With LDA, we obtain for Ag replacing Cd (Ag_Cd) in cesium cadmium bromide (CsCdBr3) (P63/mmc, #194) (substituted fraction x = 1/6) a largest spin moment on one atom of 0.250 μB.
Calculations on Al replacing Zn (Al_Zn) (site 3 of 3) in zinc indium oxide (Zn3In2O6) (R3m, #160) (11.1% Al doping) with PBEsol yield a lattice constant a of 3.377 Å, a lattice constant c of 41.95 Å, a mean distance from the doped site to its 4 nearest neighbours of 1.799 Å and a change in volume per atom of -0.731 %.
With LDA, we obtain for a sheet of alpha-TiCl3 (R-3) (1 layer) a largest spin moment on one atom of 0.720 μB.
Calculations on substitutional In (In_Ge) (site 2 of 2) in R8 Ge (R-3, #148) (substituted fraction x = 1/32) with PBE yield a substitution energy of 0.39 eV.
With HSE06, we obtain for cubic GaP a calculated widest gap near the Fermi level of 2.284 eV and a calculated gap between filled and empty levels of 2.284 eV. In experiments on GaP (F-43m), the band gap is 2.25 eV (zincblende, indirect).
Calculations on the (010) surface of HgZn3S4 (Cm) (3.9 Å film) with PBE yield a mean distance to the nearest neighbour of 2.297 Å, a distance between the film's outermost nuclei of 2.708 Å and a shortest distance between two atoms of 2.266 Å.
Calculations on W3Ta3B2P2 (Amm2, #38) with LDA yield a calculated band gap of 0.00 eV.
With PBEsol, we obtain for the (100) surface of Ir-Ni-Ga-Bi compound IrNiGaBi (Pmn21, #31) (slab thickness = 5.9 Å) a work function of 4.57 eV.
With PBEsol, we obtain for the (010) surface of monoclinic KO3Cl (P21/m) (5.6 Å film) an ionization energy of 6.91 eV.
Calculations on Zn replacing Na (Zn_Na) in sodium lanthanum oxide (NaLaO2) (R-3m, #166) (substituted fraction x = 1/7) with PBEsol yield a calculated widest gap near the Fermi level of 2.006 eV and a calculated gap between filled and empty levels of 0.000 eV.
Calculations on a (001) thin film of lanthanum antimonide (LaSb) (~13 Å thick, outermost La replaced by Lu) with HSE06 yield a work function of 4.58 eV.
Calculations on epsilon-Cu3Sn (Pmmn, #59) with PBEsol yield a density of states within about 0.2 eV of the Fermi level of 0.267 states/eV per atom.
With r2SCAN, we obtain for G-phase MnAl12 a volume of 15.6 Å³/atom.
Calculations on In replacing Sn (In_Sn) in SnGeO4 (P21/c, #14) (25% In doping) with PBE yield a lattice constant a of 5.570 Å, a lattice constant b of 4.703 Å, a lattice constant c of 5.564 Å, a mean distance from the doped site to its 6 nearest neighbours of 2.144 Å and a change in volume per atom of 1.135 %.
Calculations on BaSrTiNbO6 (Pmmm, #47) with vdW-DF yield a density of states within about 0.4 eV of the Fermi level of 0.225 states/eV per atom.
With PBEsol, we obtain for a 2D sheet of Mo4Se3STe4 (remark: doubtful) an ionization energy of 5.68 eV.
With vdW-DF-cx, we obtain for the (001) surface of scheelite-type ZrGeO4 (slab thickness = 10.5 Å) an electron affinity of 3.55 eV.
With BLYP+D3, we obtain for the (11-20) surface of GaAl3Sb4 (R3m) (6.5 Å film) an electron affinity of 4.28 eV.
With LDA, we obtain for La3YAl8 (P-4m2) a density of states within about 0.4 eV of the Fermi level of 0.565 states/eV per atom.
With r2SCAN, we obtain for the neutral N vacancy (V_N) (site 2 of 2) in Hf4CN3 (Cmmm, #65) (32-atom simulation cell, with respect to the elemental phases) (remark: doubtful: it includes the strain energy of another functional's geometry) a defect formation energy of 3.76 eV.
Calculations on alpha-WP2 with PET-OMAD-S (machine-learned potential) yield an energy of formation of -0.49 eV/atom.
Calculations on a 2D sheet of tin niobium vanadium sulfide (SnNbVS6) (Cm, #8) (1L) with HSE06 yield a largest spin moment on one atom of 1.482 μB.
With PBE, we obtain for W substituting for Ta in Ta (Im-3m) (1 in 32) a density of states within about 0.4 eV of the Fermi level of 1.251 states/eV per atom.
With PBEsol, we obtain for a neutral Ga-on-Mg antisite defect (Ga_Mg) in MgGa2GeN4 (Pmm2, #25) (32-atom simulation cell) a mean outward shift of the defect site's first shell of neighbours of -0.084 Å and a largest shift of a host atom of 0.105 Å.
Calculations on manganese iron selenide (MnFeSe2) (P-3m1, #164) with PET-OMat-S (machine-learned potential) yield a bulk modulus of 106 GPa.
With PBEsol, we obtain for the (11-20) surface of wurtzite ZnS (slab thickness = 7.6 Å) a surface energy of 0.48 J/m2.
With r²SCAN+rVV10, we obtain for a 2D sheet of HfSnS2Se2 (Pm, #6) (1L) (remark: doubtful) a work function of 6.16 eV.
Calculations on a 2D sheet of GeIn2Te4 (R-3m, #166) (2-layer-thick film) with r²SCAN+rVV10 yield a cleavage energy of 0.29 J/m2.
Calculations on the (010) surface of hafnium oxide (HfO2) (P21212, #18) (slab thickness = 10.3 Å) with optB88-vdW yield a surface energy of 3.12 J/m2.
Calculations on a neutral Sb-on-As antisite defect (Sb_As) (site 2 of 3) in Al5PAs3Sb (R3m, #160) (70-atom simulation cell, with respect to the elemental phases) with SevenNet-0 (machine-learned potential) yield a defect formation energy of 0.75 eV.
With HSEsol, we obtain for strontium titanium tin oxide (Sr2TiSnO6) (I4/m, #87) a calculated band gap of 4.57 eV.
Calculations on a 2D sheet of zirconium platinum selenide (ZrPtSe4) with PBE (remark: doubtful: it includes the strain energy of another functional's geometry) yield an energy of mixing from PtSe2 and ZrSe2 as such sheets of 97.61 meV/atom.